First-principles data

- B1 MgO, complex of a Ti-for-Mg substitution and the O vacancy, charge 0, spin 1, about C4v symmetry, nucleus: O with 6 Mg at 2.10 to 2.11 Å, 4.59 Å from the atom with the most spin, mean of 4 alike: DFT-HSE06 ¹⁷O HFC principal value A_ii (lowest in magnitude) 2.31 MHz, ¹⁷O A-tensor eigenvalue of intermediate magnitude 2.41 MHz, largest-magnitude principal value of the ¹⁷O hyperfine tensor 2.84 MHz, A_iso^core(¹⁷O) -0.14 MHz